3C-SiC, substitutional Au impurity at the C site (Au(C)), charge +3
functional: r²SCAN
radial distance R of the 4 nearest Si atoms from Au: 2.31 Å
k_stretch(Au–Si) for the 4 nearest Si atoms: 11.3 eV/Å²

a-In–Ga–Zn–O with cation ratio In:Ga:Zn = 4:2:3, Zn atom (bonded to 5 O; 3.88 Å from the defect) at interstitial H (charge -1; as H on metal; nearest metals In at 1.7 Å, In at 2.1 Å, Zn at 2.9 Å, Ga at 3.0 Å and In at 3.1 Å)
functional: HSE06 on r²SCAN geometries
remark: such values missed their lab check; a learned potential made the glass; usually not the lowest form at this charge
zinc-67 quadrupolar coupling C_Q: -10.3 MHz

pristine molybdenum (110) substrate, C atom (in C5O5W; bonded to O and W; one of 2 alike) of the adsorbed product of the step W(CO)6 → W(CO)5* + CO*, coverage 0.89 per nm²
functional: PBEsol ΔSCF on r²SCAN+rVV10 geometries
remark: its lab check passed, but had no case like this; the product may have lower forms
C 1s core-level binding energy relative to EF (calibrated against one experimental peak): 285.79 eV

elementary step *CH3NH2 → *CH2NH2 + *H over Sc/Si-terminated ScSi(010) (lattice parameters ordered c < a < b)
functional: harmonic transition-state theory on optB88-vdW//rev-vdW-DF2
remark: the same calculation in rev-vdW-DF2 missed its lab check on barriers; the program warned about an electronic state
log₁₀ of the forward rate constant kf (s⁻¹) at 200 °C: 1.0
log₁₀ of the forward rate constant kf (s⁻¹) at 300 °C: 2.9
log₁₀ of the forward rate constant kf (s⁻¹) at 400 °C: 4.2

pre-reaction complex of the gas-phase reaction Si(OCH3)3(CH2CH2CH3) + SiF(OH)(OSiH3)2 → Si(OCH3)2(CH2CH2CH3)(OSiF(OSiH3)2) + CH3OH, singlet; second reactant: a molecular model of a silanol beside a fluoride; surface modeled: silica
functional: ωB97X-D3(BJ)
silicon–oxygen distance for the bond that the reaction cleaves: 1.65 Å
Si-O Mayer bond order (bond broken by the reaction): 1.07
hydrogen–oxygen distance for the bond that the reaction cleaves: 0.98 Å
H-O Mayer bond order (bond broken by the reaction): 0.90
Si-O internuclear distance for the bond formed in going from reactants to products: 3.65 Å
Si-O MBO (bond formed on reaction): 0.00

Ruddlesden-Popper Sr3Ti2O7, (001) film at -1% biaxial strain, space group I4/mmm, the ideal Ruddlesden-Popper cell's axes a ≤ b
functional: PBEsol on r²SCAN+rVV10 geometries
remark: this method missed its lab check
high-frequency dielectric constant along a: 5.57
b-axis optical permittivity: 5.57
c-axis electronic dielectric constant: 5.23

clean (001) surface of C54-type TiSi2, reaction Ru(cymene)(chd) → Ru(cymene)* + chd* (with further changes of bonds; Ru(cymene)(chd) = (1,3-cyclohexadiene)(p-cymene)ruthenium), 1.57 nm² cell, gas at 10 Pa
functional: transition-state theory on rev-vdW-DF2//r²SCAN+rVV10
remark: this method missed its lab check on sticking probabilities; a higher saddle may lie on the way; the adsorbed molecule has a nearly broken bond; the slab has a lower form; with estimated vibrations
log10 of the rate constant from the adsorbed state in s⁻¹ at 250 °C: 6.5

two-atom system of uncharged V and Se in free space, lowest electronic state found, relative to the separate atoms
functional: scalar-relativistic PBE0
remark: not checked against measurements
energy relative to the separated atoms at R = 2 Å: -3.340 eV

α-cristobalite SiO2(101) with 4.9 single silanols per nm², surface O atom (bonded to Si, and to Hf of the adsorbate; 0.3 Å below the adsorbate-free surface's top heavy atom) beside the adsorbed product of the step O-Hf(NEtMe)3* + MeOH → O-Hf(NEtMe)2(OMe)* + HNEtMe (earlier: Hf(NEtMe)4 binds at O-H and loses NEtMe as HNEtMe), coverage 0.61 per nm²
functional: r²SCAN ΔSCF on r²SCAN+rVV10 geometries
remark: its lab check passed, but had no case like this; the product may have lower forms
O 1s binding energy (referenced to the vacuum level of the adsorbate-free surface, calibrated to one measured line): 536.35 eV
ΔBE(O 1s) vs. the substrate peak: -1.62 eV
initial-state contribution to the substrate-referenced oxygen 1s binding-energy shift: -0.97 eV
screening component of the substrate-referenced oxygen 1s binding-energy shift: -0.65 eV

amorphous Al2O3 with 7.2 OH/nm², reaction RuCpEt(CO)2 → Ru(C5H5)Et(CO)* + CO (RuCpEt(CO)2 = dicarbonyl(cyclopentadienyl)(ethyl)ruthenium), 1.11 nm² cell
functional: rev-vdW-DF2//r²SCAN+rVV10
remark: r2SCAN+rVV10 missed its lab check on barriers; includes a surface proton's move; one patch of a glass that a learned potential made; the slab has a lower form
activation energy Ea referenced to the adsorbed state: 2.12 eV

gaseous FeBr(CO)3, name: bromotricarbonyliron
functional: ωB97X-D3(BJ)
remark: a ground state's spin is unsure
r(Fe-Br): 2.362 Å
length of the shortest bond between central Fe and ligand C: 1.793 Å
center-to-ligand d_max(Fe–C): 1.866 Å
smallest Br–Fe–C bond angle: 86 deg
maximum Br-Fe-C angle: 180 deg
smallest carbon–iron–carbon angle: 94 deg

gas-phase dissociative electron attachment e⁻ + SeH(OEt) → Se(OEt)⁻ + H
functional: ωB97M-V//ωB97X-D3(BJ)
remark: not checked against measurements
minimum energy thermochemically required for the reaction at 0 K: 1.11 eV

gaseous Zr(MeCp)2Me(OMe), name: methoxo(methyl)bis(methylcyclopentadienyl)zirconium
functional: binary-encounter-Bethe (BEB) theory on Hartree-Fock orbitals with an ωB97M-V threshold
remark: not checked against measurements; Hartree-Fock's electronic state may differ from DFT's
peak electron-impact TICS: 38.0 Å²
electron energy at which the ionization cross section peaks: 75 eV

amorphous SiO2 with an amorphous Y2O3 overlayer, O atom (bonded to 2 Si at 1.64 Å and 1 Y at 2.52 Å; 1.3 Å into the amorphous SiO2 from the interface) in a stack
functional: HSE06 ΔSCF
remark: atoms' shifts narrowly missed their lab check; one small model of the interface; includes this model's interface dipole
O 1s core-electron binding energy shift (ΔCEBE), with the a-Y2O3 interior average set to zero: 3.72 eV

polar orthorhombic (Pca21) Hf0.5Zr0.5O2 with La on 6.25% of the cation sites and compensating vacancies on 1.56% of the O sites, (001) film at -1% biaxial strain, one quasi-random Hf15Zr15La2O63 cell, single domain, axis 1 the long one and 3 along the polarization as counted from fluorite
functional: r²SCAN
remark: not checked against measurements
33 component of the piezoelectric stress tensor e: -1.08 C/m2
31 component of the piezoelectric stress tensor e: -1.38 C/m2
32 component of the piezoelectric stress tensor e: -1.69 C/m2
15 component of the piezoelectric stress tensor e: -0.23 C/m2
24 component of the piezoelectric stress tensor e: 0.69 C/m2

wurtzite AlN with Sc on 8.33% of the cation sites, (0001) film at 0% biaxial strain, one quasi-random Al44Sc4N48 cell
functional: r²SCAN
remark: not checked against measurements
low-frequency dielectric constant for E ⊥ c, clamped cell: 8.21
εzz (static, z ∥ c) at constant strain: 10.01

melt-quenched amorphous InGaZnO4 (quench rate 270 K/ps), O atom (bonded to 1 In and 2 Ga; 2.53 Å from the defect) at an O vacancy holding one H (charge +1; as H on metal; the missing O was bonded to 1 In, 1 Ga and 1 Zn; nearest metals Ga at 2.0 Å, In at 2.1 Å, Zn at 2.7 Å, In at 3.1 Å and Ga at 3.4 Å)
functional: HSE06 on r²SCAN geometries
remark: such values missed their lab check; a learned potential made the glass; the sign means little, as η is near 1
¹⁷O quadrupolar coupling constant C_Q: 5.54 MHz

gas-phase dissociative electron attachment e⁻ + c-C4H6F2 → C4H5F2 (SMILES FC1(F)[CH]CC1) + H⁻, parent molecule: 1,1-difluorocyclobutane
functional: B2GP-PLYP-D3(BJ)//ωB97X-D3(BJ)
remark: not checked against measurements
minimum energy thermochemically required for the reaction at 0 K: 3.71 eV

gaseous PdOCl, name: chlorooxopalladium
functional: B2GP-PLYP-D3(BJ)//ωB97X-D3(BJ)
remark: not checked against measurements
vertical ionization potential: 10.85 eV
adiabatic IE: 10.83 eV
vertical EA: 3.58 eV
adiabatic electron affinity: 3.64 eV
vertical detachment energy of the anion: 3.77 eV

Heusler MgNi2In in Fm-3m, averaged over orientations, single crystal with fully diffuse surfaces
functional: r²SCAN + SOC + a Boltzmann size-effect model
remark: not checked against measurements; its bulk resistivity comes from a calculation that missed its lab check
square-wire resistivity at 295 K and 5 nm linewidth: 22.8 micro-ohm cm
square-wire resistivity at 295 K and 10 nm linewidth: 14.9 micro-ohm cm
square-wire resistivity at 295 K and 20 nm linewidth: 10.8 micro-ohm cm
square-wire resistivity at 295 K and 50 nm linewidth: 8.24 micro-ohm cm

the reaction HCOOH* + F* → HCOO* + HF* on Rh(111)
functional: rev-vdW-DF2
r(O···H) of the scissile bond in the transition structure: 1.28 Å
d(H–F) at the transition state for the incipient bond: 1.09 Å
magnitude of the imaginary vibrational wavenumber at the saddle point, slab kept rigid: 108 cm⁻¹
Bader charge on the adsorbate in the transition state (net): -0.63 e

gaseous Ni(NH2), name: amidonickel
functional: CCSD(T)//ωB97X-D3(BJ)
remark: not checked against measurements; a ground state's spin is unsure; an electronic state is unsure; spin-contaminated
vertical detachment energy of the anion: 0.97 eV

reaction Ru(EtCp)(dmpd)* → Ru(cyclo[C(CHCH3)CHCHCHCH])(dmpd)* + H* on Ru(0001) precovered with 0.6 (EtCp) per nm², 1.59 nm² cell, dmpd: 2,4-dimethylpentadienyl
functional: harmonic transition-state theory on optB88-vdW//rev-vdW-DF2
remark: the same calculation in rev-vdW-DF2 missed its lab check on clean surfaces' barriers; may be too fast, as any rise to the separated fragments isn't counted
log₁₀ of the forward rate constant kf (s⁻¹) at 200 °C: 8.8
log₁₀ of the forward rate constant kf (s⁻¹) at 300 °C: 9.5
log₁₀ of the forward rate constant kf (s⁻¹) at 400 °C: 10.1

aqueous conversion of [Co(C3H2O4)(OH)(H2O)3]⁻ (octahedral, quartet, ligand bound by 2 carboxyl O) to [Co(C3H2O4)(OH)(H2O)2]⁻ (trigonal bipyramidal, quartet, ligand bound by 2 carboxyl O), balanced by liquid water; ligand, in any protonation state: malonate
functional: r²SCAN-D4/SMD//B3LYP-D4 with no outer waters
remark: not checked against measurements
change in standard Gibbs free energy at 25 °C: -10.1 kJ mol⁻¹